Simulation summary

[DFT (r2SCAN)] NdNi4Ga6 (P-6m2): bulk modulus B_0 = 129 GPa
[DFT (r2SCAN)] Be17Nb2 (0001) (R-3m, No. 166): surface energy γ = 2.58 J/m2
[DFT (r2SCAN)] In4Ba (1 0 1) (I4/mmm, No. 139): surface energy γ = 0.59 J/m2
[DFT (r2SCAN)] TiZn8Mg18O27 (R-3m, No. 166): average volume per atom = 9.5 Å³ per atom
[DFT (r2SCAN)] Zn2HgTe3 (0 1 0) (Cc, No. 9) (remark: on (010), next to Hg and Te): r2SCAN activation energy for H2 dissociation from the gas phase = 1.231 eV, final-state energy for H2 dissociation onto adjacent sites (r2SCAN) = 0.95 eV, TS energy for H2 bond scission calculated with the r2SCAN meta-GGA = 1.23 eV
[DFT (r2SCAN)] Y5Si6 (0 1 0) (Cmmm, No. 65): surface energy γ = 1.11 J/m2
[DFT (r2SCAN)] ReB3 (P-6m2, No. 187): ρ = 10.81 g/cm3, E_hull (compound itself excluded from the hull) = 28 meV atom⁻¹, cohesive energy = 6.79 eV per atom, DOS at E_F = 0.15 per eV per atom
[r2SCAN+rVV10] YPtBi (F-43m): heat of formation = -1.16 eV per atom
[r2SCAN+rVV10] Pd3K2Se4 (Fddd, No. 70), neutral Se vacancy, selenium-rich environment: E_f = 2.13 eV
[r2SCAN+rVV10] Zn5SeS4 (R3m): average volume per atom = 19.9 Å³ per atom
[DFT (r2SCAN)] Sc2AlN (C2/c), neutral Al vacancy, Al-rich: E_f = 2.08 eV
[hybrid DFT (HSE06)] ordered Ba0.5Sr0.5O (I41/amd, No. 141): calculated E_g = 3.80 eV
[DFT (r2SCAN)] epsilon-V4Ag2O11: ρ = 4.86 g/cm3, E_hull (compound itself excluded from the hull) = 4 meV atom⁻¹, cohesive energy = 5.37 eV per atom
[band alignment in G0W0 (on r2SCAN's bands)] ScZnCsSe3 (0 1 0) (Cmcm, No. 63) (remark: about 2.0 eV more on a face of like energy): G₀W₀ ionisation potential (IP) = 3.63 eV, electron affinity χ of the lowest-energy surface from G_0W_0 = 0.35 eV
[DFT (r2SCAN)] Ga4HgAs4S (R3m, No. 160): modulus of rigidity = 40 GPa, Young's modulus (Y) = 101 GPa
[hybrid DFT (HSE06)] cubic Sr2Si (Fm-3m): calculated E_g = 0.77 eV
[DFT (r2SCAN)] CrScO3 (R3c, No. 161): ρ = 4.58 g/cm3, E_hull (compound itself excluded from the hull) = 39 meV atom⁻¹, cohesive energy = 6.32 eV per atom
[DFT (r2SCAN)] anti-Th3P4-type Bi3La4 (2 1 1) (remark: on the first side of (211), with the saddle 0.14 eV below the gas): r2SCAN activation energy for H2 dissociation from the gas phase = 0 eV
[r2SCAN+U with 1.5 eV on Fe] gamma-WFe2O6 (0 1 0), on: anion, u: Fe 1.5: H adsorption energy at an anion site = -0.82 eV
[hybrid DFT (HSE06)] SnZr9O20 (C2/m, No. 12): calculated E_g^SOC = 4.88 eV
[r2SCAN+rVV10] ZnCd2Hg2Te5 (I-4m2, No. 119): crystal elongation from the Wulff construction = 1, flatness of the Wulff construction = 1.436, relative area of the most exposed facet family in the Wulff construction = 38 %, area-weighted mean surface energy from the Wulff construction = 0.30 J/m2, energy of formation for a particle 5 nanometres in size = -0.282 eV per atom, particle sphericity from the Wulff construction = 0.89
[DFT (r2SCAN)] IrFe2 (I4/mmm, No. 139) (remark: 50% if the elements aren't told apart): relative area of the most exposed facet family in the Wulff construction = 33 %
[DD-RSH-CAM with spin-orbit coupling] monoclinic TiBr4: calculated E_g = 5.43 eV
[r2SCAN+rVV10] Ba5P4 (Pnma, No. 62): static dielectric constant κ = 21.9